Within r2SCAN, TiMnFe2Ir2Al2 (space group C2) is found to have a magnetic moment per atom of 0.00 Bohr magnetons per atom.

Within r2SCAN, Ce4ThN5 (space group I4/m) is found to have a magnetic moment per atom of 0.31 Bohr magnetons per atom.

Within r2SCAN, Tl<sub>2</sub>Ag<sub>2</sub>MnO<sub>6</sub> (space group C2/m, monoclinic) is found to have a magnetic moment per atom of 0.00 Bohr magnetons per atom.

BiRhTiO<sub>6</sub> (space group P312, trigonal) was studied in r2SCAN, where its magnetic moment per atom equals 0.00 Bohr magnetons per atom.

Within r2SCAN, LiY<sub>2</sub>IrO<sub>6</sub> (space group P2<sub>1</sub>/c, monoclinic) is found to have a magnetic moment per atom of 0.00 Bohr magnetons per atom.

Within r2SCAN+U, Ni<sub>3</sub>Nb(PO<sub>4</sub>)<sub>4</sub> (space group Pm, monoclinic) is found to have a magnetic moment per atom of 0.21 Bohr magnetons per atom.

Ba<sub>4</sub>CaMn<sub>2</sub>MoO<sub>12</sub> (space group R3m, rhombohedral) was studied in r2SCAN+U, where its magnetic moment per atom equals 0.00 Bohr magnetons per atom.

Within r2SCAN+U, CuMgO2 (space group Cmmm) is found to have a magnetic moment per atom of 0.00 Bohr magnetons per atom.

Within r2SCAN+U, BaMo(PO<sub>4</sub>)<sub>2</sub> (space group P-3, trigonal) is found to have a magnetic moment per atom of 0.17 Bohr magnetons per atom.

Within r2SCAN, Y<sub>3</sub>CrGa<sub>3</sub>Ge<sub>2</sub> (space group P-62m, hexagonal) is found to have a magnetic moment per atom of 0.00 Bohr magnetons per atom.

AgGeSeS<sub>2</sub> (space group C2/m, monoclinic) was studied in r2SCAN+rVV10, where its magnetic moment per atom equals 0.09 Bohr magnetons per atom.

Within r2SCAN+U, BaSr7MnFe7O24 (space group R3m) is found to have a magnetic moment per atom of 0.78 Bohr magnetons per atom.

Within r2SCAN+U, SrCu<sub>3</sub>Zr<sub>4</sub>O<sub>12</sub> (space group Im-3, cubic) is found to have a magnetic moment per atom of 0.00 Bohr magnetons per atom.

C7H4CuN4O3 (space group P-1) was studied in r2SCAN+rVV10, where its magnetic moment per atom equals 0.05 Bohr magnetons per atom.

Within r2SCAN, Gd<sub>2</sub>Si<sub>2</sub>O<sub>7</sub> (space group P2<sub>1</sub>/c, monoclinic) is found to have a magnetic moment per atom of 0.00 Bohr magnetons per atom.

Within r2SCAN+rVV10, KPuBr<sub>5</sub> (space group C2/c, monoclinic) is found to have a magnetic moment per atom of 0.00 Bohr magnetons per atom.

Within r2SCAN, Ag<sub>5</sub>OF<sub>5</sub> (space group C2/m, monoclinic) is found to have a magnetic moment per atom of 0.00 Bohr magnetons per atom.

K<sub>2</sub>AgCu<sub>2</sub>Cl<sub>6</sub> (space group C2/m, monoclinic) was studied in r2SCAN+rVV10, where its magnetic moment per atom equals 0.00 Bohr magnetons per atom.

C8H24F6N2Tc (space group R-3) was studied in r2SCAN+rVV10, where its magnetic moment per atom equals 0.07 Bohr magnetons per atom.

Tl2NiAsF6 (space group P-1) was studied in r2SCAN+U, where its magnetic moment per atom equals 0.00 Bohr magnetons per atom.

Na<sub>2</sub>CuP<sub>2</sub>O<sub>7</sub> (space group C2/c, monoclinic) was studied in r2SCAN+U, where its magnetic moment per atom equals 0.00 Bohr magnetons per atom.

Ba2Eu3Si7 (space group P-62m) was studied in r2SCAN, where its magnetic moment per atom equals 0.00 Bohr magnetons per atom.

Within r2SCAN+rVV10, Na3Ce2USe6 (space group C2/m) is found to have a magnetic moment per atom of 0.42 Bohr magnetons per atom.

Within r2SCAN+U, InVF<sub>6</sub> (space group R-3, rhombohedral) is found to have a magnetic moment per atom of 0.25 Bohr magnetons per atom.